Relaxed structures from a DFT study of cyclo[C(CHCH2)CHCHCHCH] adsorbed on Ni/Si-terminated NiSi(010) (axes b < a < c)

They can include metastable forms and reference structures, such as a clean host or a free molecule. Learned potentials proposed many of the starting structures, and made any amorphous part.

A slab (C7H7Ni40Si40), relaxed in rev-vdW-DF2 with the first 32 atoms held:
94
Lattice="11.2008 0 0 -5.6004 10.3126 0 0 0 22.5" pbc="T T F"
Ni 1.742 0.04 6
Ni 7.342 0.04 6
Si -0.473 0.931 6
Si 5.128 0.931 6
Ni 1.058 2.618 6
Ni 6.659 2.618 6
Si 3.273 3.509 6
Si 8.873 3.509 6
Ni 1.742 5.196 6
Ni 7.343 5.196 6
Si -0.473 6.087 6
Si 5.128 6.087 6
Ni 1.058 7.774 6
Ni 6.659 7.774 6
Si -2.328 8.666 6
Si 3.273 8.666 6
Si 2.328 1.647 7.682
Si 7.928 1.647 7.682
Ni -1.058 2.538 7.682
Ni 4.542 2.538 7.682
Si 0.473 4.225 7.682
Si 6.073 4.225 7.682
Ni -1.742 5.117 7.682
Ni 3.858 5.117 7.682
Si -3.273 6.803 7.682
Si 2.328 6.803 7.682
Ni -1.058 7.695 7.682
Ni 4.542 7.695 7.682
Si 0.473 9.382 7.682
Si 6.073 9.382 7.682
Ni -1.742 10.273 7.682
Ni 3.858 10.273 7.682
Si 5.147 0.955 9.32
Si 3.258 3.504 9.342
Si -0.408 6.063 9.306
Si 5.133 6.096 9.344
Ni 6.622 7.794 9.35
Si -2.403 8.706 9.274
Ni 7.377 0.046 9.353
Ni 1.708 0.083 9.373
Si -0.5 0.934 9.387
Ni 1.055 2.634 9.379
Ni 6.672 2.627 9.374
Si 8.87 3.478 9.354
Ni 1.762 5.198 9.363
Ni 7.326 5.186 9.38
Ni 1.09 7.792 9.361
Si 3.304 8.674 9.376
Ni -1.074 7.723 10.806
Ni -1.739 5.099 10.919
Ni -1.75 10.299 10.947
Si 7.977 1.598 11.049
Ni 4.527 2.528 11.007
Ni 3.871 5.141 11.016
Si -3.21 6.824 10.953
Si 0.415 9.436 10.953
Si 2.299 1.682 11.11
Ni -1.038 2.518 11.085
Si 0.459 4.217 11.084
Si 6.03 4.224 11.073
Si 2.329 6.799 11.063
Ni 4.514 7.68 11.089
Si 6.063 9.345 11.057
Ni 3.905 10.228 11.166
Ni 0.917 7.852 12.437
Ni 1.818 0.005 12.544
Ni 7.31 0.009 12.546
Ni 6.666 2.606 12.521
Si 3.215 3.579 12.536
Ni 7.388 5.265 12.489
Ni 6.797 7.801 12.527
Si 5.198 0.871 12.633
Si 8.766 3.495 12.631
Si -0.587 6.185 12.559
Si -2.24 8.599 12.639
Si -0.284 0.895 12.681
Ni 1.613 5.312 12.659
Si 5.238 6.132 12.698
Ni 1.073 2.704 12.8
Si 3.114 8.52 12.806
C 4.201 6.237 14.376
C 3.485 3.724 14.454
C 3.151 5.186 14.51
C 3.751 7.717 14.46
C 2.226 3.011 14.82
H 4.45 3.377 14.838
C 1.774 5.295 14.79
H 4.617 8.324 14.777
C 1.214 3.962 14.968
H 2.18 1.962 15.106
H 1.259 6.212 15.069
H 4.959 6.038 15.159
H 2.965 7.856 15.225
H 0.19 3.764 15.284

A slab (C7H7Ni40Si40), relaxed in rev-vdW-DF2 with the first 32 atoms held:
94
Lattice="11.2008 0 0 -5.6004 10.3126 0 0 0 22.5" pbc="T T F"
Ni 1.742 0.04 6
Ni 7.342 0.04 6
Si -0.473 0.931 6
Si 5.128 0.931 6
Ni 1.058 2.618 6
Ni 6.659 2.618 6
Si 3.273 3.509 6
Si 8.873 3.509 6
Ni 1.742 5.196 6
Ni 7.343 5.196 6
Si -0.473 6.087 6
Si 5.128 6.087 6
Ni 1.058 7.774 6
Ni 6.659 7.774 6
Si -2.328 8.666 6
Si 3.273 8.666 6
Si 2.328 1.647 7.682
Si 7.928 1.647 7.682
Ni -1.058 2.538 7.682
Ni 4.542 2.538 7.682
Si 0.473 4.225 7.682
Si 6.073 4.225 7.682
Ni -1.742 5.117 7.682
Ni 3.858 5.117 7.682
Si -3.273 6.803 7.682
Si 2.328 6.803 7.682
Ni -1.058 7.695 7.682
Ni 4.542 7.695 7.682
Si 0.473 9.382 7.682
Si 6.073 9.382 7.682
Ni -1.742 10.273 7.682
Ni 3.858 10.273 7.682
Si 5.21 0.949 9.269
Si 3.24 3.534 9.305
Si 5.142 6.113 9.344
Si -2.378 8.62 9.307
Ni 1.699 0.041 9.37
Ni 7.365 0.061 9.361
Si -0.498 0.949 9.365
Ni 1.029 2.634 9.351
Ni 6.694 2.647 9.351
Si 8.906 3.501 9.385
Ni 1.727 5.216 9.367
Ni 7.367 5.191 9.372
Si -0.473 6.071 9.372
Ni 1.067 7.79 9.399
Ni 6.646 7.792 9.374
Si 3.272 8.676 9.358
Ni -1.754 10.262 10.769
Si 2.384 1.686 10.949
Ni 4.545 2.536 10.892
Si 6.042 4.199 11.011
Ni 3.874 5.128 10.96
Si -3.211 6.781 11.015
Ni -1.052 7.682 11.007
Si 0.431 9.431 11.032
Si 7.837 1.648 11.139
Ni -1.09 2.504 11.128
Si 0.475 4.174 11.07
Ni -1.697 5.081 11.131
Si 2.366 6.818 11.07
Ni 4.507 7.733 11.062
Si 6.034 9.41 11.09
Ni 3.849 10.296 11.05
Ni 1.892 0.111 12.484
Ni 7.303 5.217 12.51
Ni 6.716 7.793 12.511
Ni 1.064 7.86 12.531
Si 4.865 0.857 12.587
Ni 1.201 2.638 12.565
Ni 1.822 5.182 12.552
Si 5.197 6.084 12.601
Si -2.339 8.65 12.645
Ni 7.146 0.152 12.701
Si -0.301 0.927 12.71
Si 8.678 3.428 12.658
Si 3.365 3.457 12.679
Si -0.291 6.08 12.653
Si 3.167 8.794 12.744
Ni 6.326 2.683 12.78
C 9.985 0.409 14.381
H 5.076 8.656 14.417
C 4.124 9.208 14.384
C 8.756 1.214 14.537
C 8.715 2.705 14.486
C 7.462 0.731 14.774
C 7.281 3.05 14.786
C 6.555 1.869 14.923
H -1.705 3.219 15.067
H 6.943 4.043 15.081
H 1.62 10.037 15.121
H 10.721 0.695 15.159
H 5.536 1.795 15.3
H 3.535 8.898 15.265

A slab (C7H7Ni40Si40), relaxed in rev-vdW-DF2 with the first 32 atoms held:
94
Lattice="11.2008 0 0 -5.6004 10.3126 0 0 0 22.5" pbc="T T F"
Ni 1.742 0.04 6
Ni 7.342 0.04 6
Si -0.473 0.931 6
Si 5.128 0.931 6
Ni 1.058 2.618 6
Ni 6.659 2.618 6
Si 3.273 3.509 6
Si 8.873 3.509 6
Ni 1.742 5.196 6
Ni 7.343 5.196 6
Si -0.473 6.087 6
Si 5.128 6.087 6
Ni 1.058 7.774 6
Ni 6.659 7.774 6
Si -2.328 8.666 6
Si 3.273 8.666 6
Si 2.328 1.647 7.682
Si 7.928 1.647 7.682
Ni -1.058 2.538 7.682
Ni 4.542 2.538 7.682
Si 0.473 4.225 7.682
Si 6.073 4.225 7.682
Ni -1.742 5.117 7.682
Ni 3.858 5.117 7.682
Si -3.273 6.803 7.682
Si 2.328 6.803 7.682
Ni -1.058 7.695 7.682
Ni 4.542 7.695 7.682
Si 0.473 9.382 7.682
Si 6.073 9.382 7.682
Ni -1.742 10.273 7.682
Ni 3.858 10.273 7.682
Ni 1.768 0.036 9.346
Si -0.431 0.938 9.306
Ni 1.068 2.637 9.347
Si 8.849 3.523 9.322
Ni 7.347 5.216 9.348
Si -0.467 6.106 9.345
Si 5.149 6.097 9.336
Si 3.234 8.664 9.326
Ni 7.318 0.04 9.388
Si 5.128 0.919 9.358
Ni 6.635 2.624 9.352
Si 3.273 3.52 9.365
Ni 1.738 5.222 9.397
Ni 1.041 7.795 9.352
Ni 6.685 7.784 9.39
Si -2.306 8.648 9.37
Ni 3.876 10.284 10.932
Si 2.353 1.62 11.022
Si 7.962 1.66 10.983
Ni -1.072 2.531 10.957
Si 0.426 4.216 11.021
Si 6.024 4.228 10.998
Ni -1.731 5.102 10.999
Ni 3.873 5.156 11.008
Ni 4.534 7.711 10.976
Si 6.033 9.403 10.991
Ni -1.724 10.249 11.031
Ni 4.516 2.524 11.063
Si -3.218 6.804 11.077
Si 2.324 6.887 11.073
Ni -1.06 7.667 11.103
Si 0.468 9.32 11.128
Ni 1.761 5.23 12.448
Ni 1.666 0.08 12.519
Ni 7.402 0.117 12.508
Ni 1.039 2.633 12.521
Ni 6.667 2.648 12.496
Ni 7.322 5.192 12.52
Ni 6.687 7.858 12.526
Si 3.167 3.508 12.626
Si 8.785 3.46 12.62
Si 5.241 6.111 12.613
Si 3.278 8.705 12.647
Si -0.469 0.917 12.657
Si 5.192 0.924 12.682
Si -0.377 6.048 12.657
Ni 1.136 7.824 12.82
Si -2.341 8.748 12.751
C 4.561 0.336 14.447
C -1.36 9.13 14.404
C -0.816 6.109 14.502
H -1.845 6.439 14.717
C -0.016 8.499 14.729
H 3.714 0.969 14.754
C 0.236 7.137 14.802
H -0.624 5.148 14.996
H -2.055 8.885 15.233
C 5.801 0.426 15.268
H 1.158 6.805 15.288
C 0.822 9.534 15.323
H 6.206 1.367 15.643
H 1.802 9.333 15.757

A slab (C7H7Ni40Si40), relaxed in rev-vdW-DF2 with the first 32 atoms held:
94
Lattice="11.2008 0 0 -5.6004 10.3126 0 0 0 22.5" pbc="T T F"
Ni 1.742 0.04 6
Ni 7.342 0.04 6
Si -0.473 0.931 6
Si 5.128 0.931 6
Ni 1.058 2.618 6
Ni 6.659 2.618 6
Si 3.273 3.509 6
Si 8.873 3.509 6
Ni 1.742 5.196 6
Ni 7.343 5.196 6
Si -0.473 6.087 6
Si 5.128 6.087 6
Ni 1.058 7.774 6
Ni 6.659 7.774 6
Si -2.328 8.666 6
Si 3.273 8.666 6
Si 2.328 1.647 7.682
Si 7.928 1.647 7.682
Ni -1.058 2.538 7.682
Ni 4.542 2.538 7.682
Si 0.473 4.225 7.682
Si 6.073 4.225 7.682
Ni -1.742 5.117 7.682
Ni 3.858 5.117 7.682
Si -3.273 6.803 7.682
Si 2.328 6.803 7.682
Ni -1.058 7.695 7.682
Ni 4.542 7.695 7.682
Si 0.473 9.382 7.682
Si 6.073 9.382 7.682
Ni -1.742 10.273 7.682
Ni 3.858 10.273 7.682
Si -0.452 0.918 9.348
Si 8.854 3.513 9.323
Si -0.448 6.09 9.324
Ni 1.066 7.793 9.335
Si -2.355 8.707 9.322
Ni 1.732 0.049 9.382
Ni 7.347 0.043 9.376
Si 5.12 0.936 9.367
Ni 1.081 2.619 9.389
Ni 6.65 2.632 9.357
Si 3.275 3.523 9.357
Ni 1.758 5.209 9.351
Ni 7.332 5.212 9.364
Si 5.09 6.103 9.381
Ni 6.63 7.781 9.353
Si 3.288 8.646 9.379
Ni -1.075 7.724 10.918
Si 8.002 1.676 11.002
Ni -1.04 2.517 10.969
Ni 4.528 2.546 11.024
Si 6.038 4.248 11.015
Si 0.426 4.259 10.986
Ni -1.713 5.12 10.98
Si -3.241 6.825 10.983
Si 2.304 6.806 11.049
Si 0.427 9.4 11.009
Ni 3.862 10.246 11.026
Si 2.38 1.64 11.079
Ni 3.845 5.119 11.091
Si 6.035 9.302 11.057
Ni -1.716 10.273 11.094
Ni 4.473 7.647 11.153
Ni 7.269 0.127 12.495
Ni 0.997 2.666 12.463
Ni 6.765 2.695 12.511
Ni 7.478 5.229 12.522
Ni 1.6 5.285 12.549
Ni -3.854 10.307 12.533
Si -0.351 0.878 12.606
Si -0.532 6.171 12.645
Ni 6.65 7.689 12.574
Ni 1 7.849 12.558
Si 3.092 3.548 12.658
Si 8.967 3.496 12.665
Si -2.406 8.547 12.668
Si 3.118 8.709 12.698
Si 5.135 1.102 12.78
Si 5.24 5.848 12.812
C 4.036 3.402 14.314
C 5.061 4.582 14.392
C 4.815 2.059 14.477
C 6.26 2.494 14.547
C 6.408 3.9 14.489
C 7.662 4.602 14.542
C 8.949 3.802 14.572
H -1.394 4.403 14.898
H 7.025 1.846 14.981
H 7.663 5.595 15.006
H 3.281 3.492 15.111
H 8.907 2.879 15.175
H 4.47 1.458 15.33
H 4.879 5.211 15.281

A slab (C7H7Ni40Si40), relaxed in rev-vdW-DF2 with the first 32 atoms held:
94
Lattice="11.2008 0 0 -5.6004 10.3126 0 0 0 22.5" pbc="T T F"
Ni 1.742 0.04 6
Ni 7.342 0.04 6
Si -0.473 0.931 6
Si 5.128 0.931 6
Ni 1.058 2.618 6
Ni 6.659 2.618 6
Si 3.273 3.509 6
Si 8.873 3.509 6
Ni 1.742 5.196 6
Ni 7.343 5.196 6
Si -0.473 6.087 6
Si 5.128 6.087 6
Ni 1.058 7.774 6
Ni 6.659 7.774 6
Si -2.328 8.666 6
Si 3.273 8.666 6
Si 2.328 1.647 7.682
Si 7.928 1.647 7.682
Ni -1.058 2.538 7.682
Ni 4.542 2.538 7.682
Si 0.473 4.225 7.682
Si 6.073 4.225 7.682
Ni -1.742 5.117 7.682
Ni 3.858 5.117 7.682
Si -3.273 6.803 7.682
Si 2.328 6.803 7.682
Ni -1.058 7.695 7.682
Ni 4.542 7.695 7.682
Si 0.473 9.382 7.682
Si 6.073 9.382 7.682
Ni -1.742 10.273 7.682
Ni 3.858 10.273 7.682
Si -0.421 0.934 9.309
Si 8.819 3.521 9.292
Ni 1.776 5.19 9.349
Si -0.453 6.113 9.327
Si -2.336 8.674 9.347
Si 3.248 8.668 9.332
Ni 7.315 0.048 9.384
Ni 1.762 0.054 9.354
Si 5.104 0.945 9.37
Ni 1.094 2.635 9.371
Ni 6.623 2.628 9.356
Si 3.316 3.494 9.393
Ni 7.324 5.21 9.355
Si 5.13 6.073 9.368
Ni 1.057 7.796 9.368
Ni 6.664 7.787 9.385
Ni -1.083 2.548 10.891
Ni -1.75 5.111 10.939
Ni 3.874 10.286 10.934
Si 7.97 1.675 10.98
Si 0.409 4.249 10.953
Si -3.241 6.803 11.046
Si 2.398 6.784 10.995
Ni -1.089 7.699 11.021
Ni 4.553 7.702 10.99
Si 6.042 9.428 11.023
Si 2.348 1.646 11.082
Si 6.069 4.177 11.069
Ni 3.9 5.086 11.104
Si 0.408 9.399 11.07
Ni -1.75 10.27 11.054
Ni 4.511 2.499 11.166
Ni 7.4 0.087 12.48
Ni 0.968 2.701 12.469
Ni 1.681 5.234 12.479
Ni 1.081 7.764 12.476
Ni 6.669 7.85 12.507
Ni 1.624 0.136 12.606
Si -0.529 0.993 12.638
Ni 6.738 2.605 12.56
Ni 7.394 5.201 12.554
Si -0.432 6.048 12.601
Si 5.27 6.102 12.636
Si 3.197 8.644 12.602
Si 8.878 3.448 12.662
Si -2.404 8.721 12.694
Si 5.221 0.87 12.78
Si 3.148 3.535 12.756
C -1.512 9.023 14.431
C 4.454 0.225 14.455
H 4.79 3.089 14.632
C 3.706 3.284 14.6
H -0.658 8.342 14.558
C 3.189 0.851 15.029
C 2.881 2.177 15.117
H 3.492 4.231 15.119
H 5.269 0.365 15.197
C -2.618 8.893 15.41
H 1.933 2.443 15.596
C -3.185 10.103 15.649
H -2.991 7.932 15.766
H -4.087 10.286 16.233
